Computed values

cubic SrAg5 [F-43m, cubic], Sr-site Na, 1 out of 4 by PBEsol → density of states within about 0.4 eV of the Fermi level 0.347 states/eV per atom
Co3Pt3Ni [R3m], Pd substituting for Pt (next to 3 Ni and 9 Pt), 16.7% Pd by PBEsol → density of states within about 0.4 eV of the Fermi level 1.179 states/eV per atom, spin polarisation near the Fermi level -54.65 %, net spin moment of the cell 13.78 μB, largest spin moment on one atom 1.939 μB
SnHf2MoS8 [C2/m] by r2SCAN → density of states within about 0.4 eV of the Fermi level 0.377 states/eV per atom
η2-AlCu [C2/m], Sn substituting for Cu (site 3 of 3), 1 in 15 by AM05 → density of states within about 0.4 eV of the Fermi level 0.253 states/eV per atom
hexagonal HfCu2Al [P6_3/mmc, hexagonal], Al-site Ge, 1 out of 8 by PBEsol → density of states within about 0.4 eV of the Fermi level 0.343 states/eV per atom
orthorhombic Ru3AuAl4 [Pmmm, orthorhombic], Ru-site Co (14-fold site), 1 out of 12 by r2SCAN+rVV10 → density of states within about 0.4 eV of the Fermi level 0.206 states/eV per atom
LaRhGa5 [P4/mmm], In substituting for Ga (12-fold site), 1 in 20 by PBEsol → density of states within about 0.4 eV of the Fermi level 0.348 states/eV per atom
Heusler FeCo2Ge [Fm-3m, cubic] by r2SCAN (remark: doubtful: the average over energy may be far from the value at the Fermi level itself, and can even change the other way) → density of states within about 0.4 eV of the Fermi level 0.232 states/eV per atom, spin polarisation near the Fermi level 30.38 %